First-principles data

tetragonal Y₂AuZn (P4/mmm) by DFT-r2SCAN => mean Y Bader volume 16.5 Å^3, mean Au Bader volume 32.4 Å^3, mean Zn Bader volume 25.9 Å^3
hexagonal Zr₅ZnSi₃ (P6₃/mcm) by DFT-r2SCAN => mean Zr Bader volume 15.4 Å^3, mean Zn Bader volume 17.3 Å^3, mean Si Bader volume 23.7 Å^3
tetragonal Al₂TeO₆ (P4₂/mnm) by DFT-r2SCAN => mean Al Bader volume 3.2 Å^3, mean Te Bader volume 8.2 Å^3, mean O Bader volume 12.0 Å^3
GdErH2Br4 (P-6m2) by r2SCAN+rVV10 => mean Gd Bader volume 15.6 Å^3, mean Er Bader volume 14.2 Å^3, mean H Bader volume 7.3 Å^3, mean Br Bader volume 32.8 Å^3
ZnTe (zinc telluride) by r2SCAN+rVV10 => mean Zn Bader volume 16.9 Å^3, mean Te Bader volume 39.4 Å^3
monoclinic Mg₃Au₄Ga₂ (C2/m) by DFT-r2SCAN => mean Mg Bader volume 6.1 Å^3, mean Au Bader volume 27.4 Å^3, mean Ga Bader volume 16.6 Å^3
orthorhombic LuNiGe₂ (Cmcm) by DFT-r2SCAN => mean Lu Bader volume 15.0 Å^3, mean Ni Bader volume 14.3 Å^3, mean Ge Bader volume 19.2 Å^3
cubic Ni₂₁In₂P₆ (Fm3̄m) by DFT-r2SCAN => mean Ni Bader volume 11.0 Å^3, mean In Bader volume 15.8 Å^3, mean P Bader volume 11.8 Å^3
calcite-type zinc(II) carbonate by DFT-r2SCAN => mean Zn Bader volume 8.7 Å^3, mean C Bader volume 2.8 Å^3, mean O Bader volume 11.7 Å^3
monoclinic RbFeRu₂O₈ (C2/m) by r2SCAN+U => mean Rb Bader volume 26.0 Å^3, mean Fe Bader volume 7.6 Å^3, mean Ru Bader volume 12.7 Å^3, mean O Bader volume 16.3 Å^3
CaLa2Ni9 (R3m) by DFT-r2SCAN => mean Ca Bader volume 12.1 Å^3, mean La Bader volume 19.6 Å^3, mean Ni Bader volume 14.0 Å^3
tetragonal RbRhF₄ (I4/mcm) by DFT-r2SCAN => mean Rb Bader volume 25.7 Å^3, mean Rh Bader volume 12.0 Å^3, mean F Bader volume 13.8 Å^3
monoclinic Bi₅Os₂O₁₂ (C2/m) by DFT-r2SCAN => mean Bi Bader volume 18.6 Å^3, mean Os Bader volume 11.1 Å^3, mean O Bader volume 13.6 Å^3
YPt2ZnGa2 (P-3m1) by DFT-r2SCAN => mean Y Bader volume 15.0 Å^3, mean Pt Bader volume 24.7 Å^3, mean Zn Bader volume 12.4 Å^3, mean Ga Bader volume 14.4 Å^3
orthorhombic Sr₂Ru₂Rh₃B₄ (Fmmm) by DFT-r2SCAN => mean Sr Bader volume 16.7 Å^3, mean Ru Bader volume 17.1 Å^3, mean Rh Bader volume 17.7 Å^3, mean B Bader volume 9.4 Å^3
triclinic C₇H₁₄NNaO₉P₂ (P1̄) by r2SCAN+rVV10 => mean Na Bader volume 8.3 Å^3, mean C Bader volume 9.5 Å^3, mean P Bader volume 3.5 Å^3, mean O Bader volume 17.6 Å^3, mean N Bader volume 13.4 Å^3, mean H Bader volume 3.6 Å^3